* α-cristobalite SiO2(101) slab with 4.9 single Si–OH groups per square nanometer of surface, reaction O-H* + SiH3Cl → O-SiH3* + HCl (first ligand exchange), cell area 1.63 nm²: transition-state theory on r2SCAN+rVV10 (remark: this method missed its lab check on barriers) decadic logarithm of the unimolecular rate constant (s⁻¹) for reaction of the adsorbed complex at 300 °C 4.8, decadic logarithm of the unimolecular rate constant (s⁻¹) for reaction of the adsorbed complex at 400 °C 5.8